We ran RPBE on r²SCAN+rVV10 geometries on single Cu adatom on a free-standing pristine hexagonal SiO2 bilayer (remark: the same calculation in r2SCAN+rVV10 missed its lab check) and found that its binding energy (at its deepest site, against the free atom, positive if bound) is -0.58 eV and its energy relative to the free atom (at the transition state for passing through) is 0.82 eV.

When a pair of carbon interstitials in copper (Fm-3m) (periodic simulation cell of 108 sites) is calculated with r²SCAN (remark: not checked against measurements), the binding energy (of the most stable configuration found, positive if they attract) is 0.137 eV.

We ran rev-vdW-DF2 on r²SCAN+rVV10 geometries on individual Cu atom on a free-standing graphene membrane with one C vacancy, its 3 undercoordinated neighbours replaced by N (remark: the same calculation in r2SCAN+rVV10 missed its lab check) and found that its binding energy (at its deepest site, against the free atom, positive if bound) is 3.26 eV, its energy relative to the free atom (at the transition state for passing through) is -2.05 eV, its energy relative to an adatom on the pristine sheet (at its deepest site) is -2.87 eV and its energy relative to an adatom on the pristine sheet (at the transition state for passing through) is -1.67 eV.

We ran r²SCAN on off-center N_Ni paired with off-center O_Ni in nickel monoaluminide (Pm-3m) (CsCl-type lattice, 108-site simulation cell, r(N–O) = 2.43 Å, nominal site separation 2.86 Å, 2 host neighbors shared, N adjacent to 1 Ni and 4 Al, O 4-fold coordinated by Al) (remark: not checked against measurements; may include binding to the vacancies beside the guests; the interaction reaches far, so further shells and periodic images may matter) and found that its binding energy (positive if they attract) is 0.652 eV.

We ran r²SCAN on a pair of substitutional tungsten (replacing aluminum) and interstitial oxygen atoms in aluminum (Fm-3m) (cell with 108 lattice sites, defect–defect distance 4.31 Å, 1 bridging host atom, O 4-fold coordinated to Al) (remark: not checked against measurements; may not be converged with the k-mesh) and found that its binding energy (positive if they attract) is 0.048 eV.

When an isolated Na atom on suspended single-layer h-BN containing a hexavacancy (one hexagonal ring removed) is calculated with r²SCAN+rVV10 (remark: this method missed its lab check), the binding energy (at its deepest site, against the free atom, positive if bound) is 3.28 eV, the energy relative to bulk Na (at its deepest site) is -2.15 eV and the energy relative to an adatom on the pristine sheet (at its deepest site) is -3.14 eV.

We ran rev-vdW-DF2 on r²SCAN+rVV10 geometries on atomic carbon (one atom) on a freestanding monolayer h-BN nanosheet with a single B-site vacancy (remark: barely checked against measurements) and found that its binding energy (at its deepest site, against the free atom, positive if bound) is 13.59 eV.

When isolated Sb atom on suspended pristine single-layer h-BN is calculated with rev-vdW-DF2 on r²SCAN+rVV10 geometries (remark: the same calculation in r2SCAN+rVV10 missed its lab check), the binding energy (at its deepest site, against the free atom, positive if bound) is 0.17 eV and the energy relative to the free atom (at the transition state for passing through) is 9.13 eV.

We ran r²SCAN+rVV10 on one K atom on free-standing graphene with a six-atom hole (one ring) whose 6 rim atoms each carry one F (remark: this method missed its lab check) and found that its binding energy (at its deepest site, against the free atom, positive if bound) is 1.81 eV, its energy relative to the free atom (at the transition state for passing through) is 0.19 eV, its energy relative to bulk K (at its deepest site) is -0.89 eV, its energy relative to bulk K (at the transition state for passing through) is 1.11 eV, its energy relative to an adatom on the pristine sheet (at its deepest site) is -0.35 eV and its energy relative to an adatom on the pristine sheet (at the transition state for passing through) is 1.65 eV.

When one Cu atom on free-standing monolayer 1H-MoS2 with a 21.8° tilt boundary of pentagons and heptagons, with Mo-Mo bonds is calculated with rev-vdW-DF2 on r²SCAN+rVV10 geometries (remark: the same calculation in r2SCAN+rVV10 missed its lab check), the binding energy (at its deepest site, against the free atom, positive if bound) is 3.29 eV, the energy relative to the free atom (at the transition state for passing through) is -2.15 eV, the energy relative to an adatom on the pristine sheet (at its deepest site) is -1.93 eV and the energy relative to an adatom on the pristine sheet (at the transition state for passing through) is -0.79 eV.

We ran HSE06+rVV10 on r²SCAN+rVV10 geometries on K (single atom) / free-standing pristine 1L 1H-MoSe2 (remark: the same calculation in r2SCAN+rVV10 missed its lab check) and found that its binding energy (at its deepest site, against the free atom, positive if bound) is 1.58 eV and its energy relative to the free atom (at the transition state for passing through) is 6.03 eV.

We ran RPBE on r²SCAN+rVV10 geometries on one Sb atom on suspended graphene with a H-saturated double vacancy, each of its 4 edge atoms bearing one H (remark: the same calculation in r2SCAN+rVV10 missed its lab check) and found that its binding energy (at its deepest site, against the free atom, positive if bound) is -0.19 eV, its energy relative to the free atom (at the transition state for passing through) is 2.95 eV, its energy relative to an adatom on the pristine sheet (at its deepest site) is 0.11 eV and its energy relative to an adatom on the pristine sheet (at the transition state for passing through) is 2.87 eV.